r²SCAN+U gives Ca4 Mn1 O5 (C2/m) a ΔE_f of -3.01 eV atom⁻¹.

r²SCAN+rVV10 gives As1 Mg1 P1 Si1 (I212121) a ΔE_f of -0.46 eV atom⁻¹.

DFT (r2SCAN) gives rock-salt YS (Fm-3m) a ΔE_f of -2.26 eV atom⁻¹.

DFT (r2SCAN) gives Ni1 Pr3 Si3 (Imm2) a ΔE_f of -0.76 eV atom⁻¹.